DFT results

CH(CH2CH3)CH2CH2CH2CH2CH2 ring adsorbed on Ru(10-11) | rev-vdW-DF2 | longest C–C bond in the adsorbed species 1.53 Å | internal C-H bond length of the adsorbate 1.14 Å